DFT results

monoclinic Li2STe3Tl2 (space group C2), +0.5% biaxial strain in the (001) plane; DD-r²SCANH+SOC; computed E_g: 1.4 eV
trigonal ordered ZrSe1.5Te0.5 (space group P3m1); BEEF-vdW; formation enthalpy: -1.2 eV atom⁻¹